First-principles data

Crystal  Space group  Theory  Remark  Energy relative to the composition-weighted average of In₅P₂As₃ and In₅Sb₂As₃ in their C2 forms [meV atom⁻¹]
In₅SbPAs₃  P1  rSCAN  doubtful: it includes the strain energy of another functional's geometry  5.481